Simulation summary

Calculations on phosphorus in an interstitial position in antimonselite (antimony triselenide) with HSE06 hybrid DFT (remark: this charge state isn't settled) yield a shortest P–Se bond length, q = +3 of 2.21 Å, a shortest P–Se bond length, q = +1 of 2.25 Å, a shortest P–Se bond length, q = -1 of 2.19 Å and a shortest P–Se bond length, q = -3 of 2.30 Å.
With HSE06 hybrid DFT, we obtain for a phosphorus substitutional on magnesium in Zn7MgSe8 (F-43m) (an ordered alloy) a shortest P–Se bond length, q = 0 of 2.47 Å, an off-centre displacement of the P atom at charge 0 of 0.90 Å, a shortest P–Zn bond length, q = -1 of 2.40 Å and an off-centre displacement of the P atom at charge -1 of 0.85 Å.